DFT results

Calculations on the gas-phase reaction PtO2 → Pt + O2 with r2SCAN-D4//PBE0-D3(BJ) (remark: not checked against measurements; spin-orbit coupling is treated only roughly; a ground state's spin is unsure) yield a reaction enthalpy at 298 K of 357.8 kJ/mol.